r2SCAN+rVV10 gives the band of the skeletal bend at C bonded to three C and N (mixed with the skeletal bend at Mo bonded to three N and O; rock of CH3 bonded to C; one mode per cell) at the reacting site after the step O-H* + Mo(NtBu)2(NMe2)2 → O-Mo(NtBu)2(NMe2)* + HNMe2 on α-cristobalite SiO2(101) with 4.9 single silanols per nm² (1.6 nm² cell) (remark: such values missed their lab check in r2SCAN+rVV10; the product may have lower forms) a harmonic wavenumber of 467 cm-1 and a harmonic wavenumber with D in place of H of 418 cm-1.